Calculated properties

* gallium zinc oxide (amorphous, 1 Ga per 5 Zn), O atom (bonded to 1 Ga and 2 Zn; 2.93 Å from the defect) at interstitial H (charge -1; as a hydroxyl; nearest metals Zn at 2.5 Å, Zn at 2.5 Å, Zn at 2.6 Å, Zn at 2.6 Å and Zn at 3.1 Å): DFT-r2SCAN (remark: such values missed their lab check; a learned potential made the glass; metals trap two of the electrons, and in HSE06 such forms are almost never as stable as charge +1; includes a lasting rearrangement of the glass; the sign means little, as η is near 1) C_Q(¹⁷O) -3.79 MHz, asymmetry parameter of the nuclear quadrupole interaction 0.93
* a-InGaZnO (In:Ga:Zn = 3:1:2), O atom (bonded to 2 In and 2 Zn; 2.78 Å from the defect) at an O vacancy (charge +2; the missing O was bonded to 1 In, 1 Ga and 2 Zn; nearest metals Zn at 2.0 Å, Zn at 2.3 Å, In at 2.6 Å, Ga at 2.6 Å and In at 3.3 Å): LAK on r²SCAN geometries (remark: such values missed their lab check; a learned potential made the glass) C_Q(¹⁷O) -2.39 MHz
* amorphous InGaZnO4 of low density (5.53 g/cm³), O atom (bonded to 2 Ga and 1 Zn; 2.88 Å from the defect) at an O vacancy holding two H (charge 0; as two H on metals; the missing O was bonded to 1 In and 2 Ga; nearest metals Ga at 1.6 Å, In at 2.2 Å, Ga at 2.5 Å, Zn at 2.9 Å and Ga at 3.6 Å): LAK on r²SCAN geometries (remark: such values missed their lab check; a learned potential made the glass) C_Q(¹⁷O) 4.49 MHz
* amorphous In-Zn oxide (In:Zn = 5:1), O atom (bonded to 3 In and 1 Zn at 2.02 to 2.23 Å), defect-free, quenched sample 1: LAK on r²SCAN geometries (remark: such values missed their lab check; a learned potential made the glass) C_Q(¹⁷O) -1.38 MHz
* amorphous In-Ga-Zn oxide (In:Ga:Zn = 5:1:3), O atom (bonded to 2 In and 2 Zn; 2.91 Å from the defect) at interstitial H (charge +1; as a hydroxyl; nearest metals Zn at 2.3 Å, Zn at 2.6 Å, In at 2.6 Å, In at 2.6 Å and Ga at 2.8 Å): LAK on r²SCAN geometries (remark: such values missed their lab check; a learned potential made the glass) C_Q(¹⁷O) 3.50 MHz
* a-InGaZnO (In:Ga:Zn = 1:3:2), O atom (neighbours Ga at 1.81 Å (which has 4 O), In at 2.11 Å (5 O), In at 2.34 Å (5 O); 2.06 Å from the defect) at an O vacancy (charge +2; the missing O was bonded to 1 In, 1 Ga and 1 Zn; nearest metals Zn at 1.7 Å, Ga at 2.0 Å, In at 2.3 Å, Ga at 2.6 Å and Ga at 2.8 Å): LAK on r²SCAN geometries (remark: such values missed their lab check; a learned potential made the glass) C_Q(¹⁷O) 5.89 MHz, asymmetry parameter of the nuclear quadrupole interaction 0.42
* a-InGaZnO (In:Ga:Zn = 4:2:3), O atom (bonded to 1 In and 2 Ga; 3.58 Å from the defect) at an O vacancy holding two H (charge 0; as two H on metals; the missing O was bonded to 3 In; nearest metals In at 2.0 Å, In at 2.2 Å, In at 2.3 Å, Ga at 3.0 Å and Zn at 3.1 Å): HSE06 on r²SCAN geometries (remark: such values missed their lab check; a learned potential made the glass) C_Q(¹⁷O) 5.42 MHz
* a-InGaZnO (In:Ga:Zn = 2:1:1), O atom (bonded to 1 In and 2 Ga; 2.75 Å from the defect) at interstitial H (charge +1; as a hydroxyl; nearest metals Zn at 2.3 Å, Zn at 2.3 Å, In at 2.6 Å, Ga at 2.8 Å and In at 3.0 Å): DFT-r2SCAN (remark: such values missed their lab check; a learned potential made the glass) C_Q(¹⁷O) 3.90 MHz, asymmetry parameter of the nuclear quadrupole interaction 0.58
* indium zinc oxide (amorphous, 2 In per 1 Zn), O atom (bonded to 2 In and 2 Zn; 3.42 Å from the defect) at an O vacancy (charge +2; the missing O was bonded to 1 In and 3 Zn; nearest metals Zn at 2.0 Å, Zn at 2.0 Å, Zn at 2.3 Å, In at 2.7 Å and In at 3.3 Å): DFT-r2SCAN (remark: such values missed their lab check; a learned potential made the glass; the sign means little, as η is near 1) C_Q(¹⁷O) 1.63 MHz, asymmetry parameter of the nuclear quadrupole interaction 0.91
* a-InGaZnO (In:Ga:Zn = 4:1:1), O atom (bonded to 2 In and 1 Zn at 1.94 to 2.07 Å), pristine, quenched model 1: LAK on r²SCAN geometries (remark: such values missed their lab check; a learned potential made the glass) C_Q(¹⁷O) 1.61 MHz
* gallium zinc oxide (amorphous, 1 Ga per 1 Zn), O atom (bonded to 3 Ga; 2.78 Å from the defect) at interstitial H (charge -1; as a hydroxyl; nearest metals Ga at 2.5 Å, Ga at 2.5 Å, Zn at 2.5 Å, Zn at 2.6 Å and Zn at 2.8 Å): DFT-r2SCAN (remark: such values missed their lab check; a learned potential made the glass; metals trap two of the electrons, and in HSE06 such forms are almost never as stable as charge +1) C_Q(¹⁷O) 5.40 MHz, asymmetry parameter of the nuclear quadrupole interaction 0.44
* indium gallium oxide (amorphous, 3 In per 1 Ga), O atom (bonded to 3 In at 2.02 to 2.18 Å), pristine, quenched model 1: HSE06 on r²SCAN geometries (remark: such values missed their lab check; a learned potential made the glass) C_Q(¹⁷O) 4.89 MHz
* a-InGaZnO (In:Ga:Zn = 10:1:1), O atom (bonded to 4 In; 3.75 Å from the defect) at interstitial H (charge -1; as a hydroxyl; nearest metals In at 2.6 Å, In at 2.7 Å, In at 2.7 Å, In at 2.8 Å and In at 2.9 Å): LAK on r²SCAN geometries (remark: such values missed their lab check; a learned potential made the glass; it may ionize in a larger cell; metals trap two of the electrons, and in HSE06 such forms are almost never as stable as charge +1; the sign means little, as η is near 1) C_Q(¹⁷O) 1.75 MHz
* a-InGaZnO (In:Ga:Zn = 1:4:1), O atom (bonded to 2 In, 1 Ga and 1 Zn; 3.62 Å from the defect) at an O vacancy (charge 0; the missing O was bonded to 3 Ga; nearest metals Ga at 1.5 Å, Ga at 1.7 Å, Ga at 2.3 Å, Ga at 3.1 Å and Zn at 3.1 Å): HSE06 on r²SCAN geometries (remark: such values missed their lab check; a learned potential made the glass) C_Q(¹⁷O) -3.30 MHz
* amorphous Ga2O3, O atom (bonded to 3 Ga at 1.85 to 1.98 Å) (the lower in coupling of 2 such), defect-free, quenched sample 3: HSE06 on r²SCAN geometries (remark: such values missed their lab check; a learned potential made the glass) C_Q(¹⁷O) -3.61 MHz
* a-InGaZnO (In:Ga:Zn = 3:2:1), O atom (bonded to 2 Ga and 1 Zn at 1.79 to 2.06 Å), pristine, quenched model 2: LAK on r²SCAN geometries (remark: such values missed their lab check; a learned potential made the glass) C_Q(¹⁷O) 3.74 MHz
* a-InGaZnO (In:Ga:Zn = 2:3:1), O atom (bonded to 3 Ga at 1.84 to 1.95 Å), pristine, quenched model 2: DFT-r2SCAN (remark: such values missed their lab check; a learned potential made the glass) C_Q(¹⁷O) 6.08 MHz, asymmetry parameter of the nuclear quadrupole interaction 0.43
* a-InGaZnO (In:Ga:Zn = 3:1:1), O atom (bonded to 3 In; 3.33 Å from the defect) at interstitial H (charge -1; as H on metal; nearest metals Zn at 1.7 Å, In at 1.9 Å, In at 3.0 Å, In at 3.3 Å and Ga at 3.4 Å): HSE06 on r²SCAN geometries (remark: such values missed their lab check; a learned potential made the glass; usually not the lowest form at this charge) C_Q(¹⁷O) 6.01 MHz
* indium gallium oxide (amorphous, 1 In per 2 Ga), O atom (bonded to 1 In and 2 Ga; to 2 In and 2 Ga without the defect; 2.54 Å from the defect) at an O vacancy (charge +2; the missing O was bonded to 4 Ga; nearest metals Ga at 2.1 Å, Ga at 2.1 Å, Ga at 2.1 Å, Ga at 2.2 Å and Ga at 3.3 Å): DFT-r2SCAN (remark: such values missed their lab check; a learned potential made the glass; the sign means little, as η is near 1) C_Q(¹⁷O) -3.93 MHz, asymmetry parameter of the nuclear quadrupole interaction 0.94
* a-InGaZnO (In:Ga:Zn = 1:2:1), O atom (bonded to 1 In and 3 Zn; 2.46 Å from the defect) at an O vacancy holding two H (charge 0; as two H on metals; the missing O was bonded to 1 In, 2 Ga and 1 Zn; nearest metals Ga at 1.8 Å, Ga at 2.1 Å, In at 2.1 Å, Zn at 2.6 Å and Zn at 3.6 Å): DFT-r2SCAN (remark: such values missed their lab check; a learned potential made the glass) C_Q(¹⁷O) 1.66 MHz, asymmetry parameter of the nuclear quadrupole interaction 0.36
* a-InGaZnO (In:Ga:Zn = 1:1:2), O atom (bonded to 1 In and 3 Zn; 3.40 Å from the defect) at interstitial H (charge -1; as a hydroxyl; nearest metals Zn at 2.4 Å, Zn at 2.5 Å, In at 2.7 Å, Zn at 2.8 Å and Zn at 3.3 Å): HSE06 on r²SCAN geometries (remark: such values missed their lab check; a learned potential made the glass; metals trap two of the electrons, and in HSE06 such forms are almost never as stable as charge +1; includes a lasting rearrangement of the glass; the sign means little, as η is near 1) C_Q(¹⁷O) 1.95 MHz
* gallium zinc oxide (amorphous, 2 Ga per 1 Zn), O atom (bonded to 2 Ga and 1 Zn at 1.81 to 1.93 Å), pristine, quenched model 1: HSE06 on r²SCAN geometries (remark: such values missed their lab check; a learned potential made the glass) C_Q(¹⁷O) 5.44 MHz
* amorphous In2O3, O atom (bonded to 4 In at 2.14 to 2.23 Å), defect-free, quenched sample 4: LAK on r²SCAN geometries (remark: such values missed their lab check; a learned potential made the glass) C_Q(¹⁷O) -1.53 MHz
* indium gallium oxide (amorphous, 1 In per 1 Ga), O atom (bonded to 3 In; to 3 In and 1 Ga without the defect; 3.00 Å from the defect) at an O vacancy (charge +2; the missing O was bonded to 2 In and 1 Ga; nearest metals Ga at 2.5 Å, In at 2.5 Å, In at 2.6 Å, Ga at 2.7 Å and In at 3.4 Å): HSE06 on r²SCAN geometries (remark: such values missed their lab check; a learned potential made the glass) C_Q(¹⁷O) -3.22 MHz
* a-InGaZnO (In:Ga:Zn = 2:1:3), O atom (bonded to 3 In and 1 Zn; 3.08 Å from the defect) at an O vacancy (charge +2; the missing O was bonded to 2 In and 2 Zn; nearest metals Zn at 2.5 Å, Zn at 2.5 Å, In at 2.5 Å, In at 3.0 Å and Zn at 3.1 Å): DFT-r2SCAN (remark: such values missed their lab check; a learned potential made the glass) C_Q(¹⁷O) 3.86 MHz, asymmetry parameter of the nuclear quadrupole interaction 0.35
* a-InGaZnO (In:Ga:Zn = 2:1:2), O atom (bonded to 1 In and 2 Zn; to 2 In and 1 Zn without the defect; 2.83 Å from the defect) at an O vacancy holding two H (charge 0; as two H on metals; the missing O was bonded to 1 In, 1 Ga and 2 Zn; nearest metals Zn at 2.0 Å, Zn at 2.0 Å, Ga at 2.5 Å, In at 2.8 Å and Zn at 3.1 Å): DFT-r2SCAN (remark: such values missed their lab check; a learned potential made the glass; includes a lasting rearrangement of the glass) C_Q(¹⁷O) 3.61 MHz, asymmetry parameter of the nuclear quadrupole interaction 0.79